ordered ZnSn0.5Ge0.5O3 (#146), biaxial ε_∥ = -1.6%, (0001) plane by PBEsol (remark: doubtful) => hole mass (harmonic mean over directions) 2.044 m_e
ReO3-type tungsten trioxide, biaxial ε_∥ = +0.75%, (110) plane by PBEsol (remark: doubtful) => hole mass (harmonic mean over directions) 1.694 m_e
pyrochlore indium germanate, external pressure of 4 GPa by r²SCAN+D3(BJ) (remark: doubtful) => hole mass (harmonic mean over directions) 1.859 m_e
PbHgSSe (#156) by PBE+U => hole mass (harmonic mean over directions) 0.731 m_e
Na4Br3Cl (Pm-3m), -1% biaxial strain in the (001) plane by PBEsol => hole mass (harmonic mean over directions) 0.988 m_e, energy relative to the unstrained cell 1.315 meV/atom, mean in-plane stress, positive in tension -0.586 GPa
ordered ZnSe0.5S0.25Te0.25 (#6), biaxial ε_∥ = +0.75%, (010) plane by PBE+D4 => hole mass (harmonic mean over directions) 0.239 m_e
cubic lanthanum aluminate (#221), biaxial ε_∥ = +1.6%, (001) plane by PBEsol (remark: doubtful) => hole mass (harmonic mean over directions) 0.891 m_e
Ga2InHf2N5 (R-3m) by PBE => hole mass (harmonic mean over directions) 0.466 m_e
NaBaZrTaO6 (F-43m) by LDA (remark: doubtful) => hole mass (harmonic mean over directions) 1.432 m_e
GaB3N2P2 (#156) by rev-vdW-DF2 => hole mass (harmonic mean over directions) 1.112 m_e
zirconium germanate (ZrGeO4) (#115), external pressure of 3 GPa by LDA (remark: doubtful) => hole mass (harmonic mean over directions) 1.532 m_e
HfSn3O8 (#21), biaxial ε_∥ = -0.75%, (001) plane by PBEsol (remark: doubtful) => hole mass (harmonic mean over directions) 2.827 m_e